DFT results

formula  space group  system  functional  remark  result
H<sub>3</sub>OBr  No. 160  ultrathin sheet, 3 layers  HSE06+D3  -  energy of cleavage 0.19 J m⁻²
orthorhombic MgSiO<sub>3</sub> perovskite  -  W incorporated on the Mg sublattice, 1 in 8  GGA-PBEsol  doubtful: the cell isn't fully relaxed  energy of substitution 8.03 eV